crystal	symmetry	theory	atomic volume [Å³ per atom]
tetragonal K-Mg-Bi compound KMgBi	P4/nmm, No. 129	r2SCAN meta-GGA	34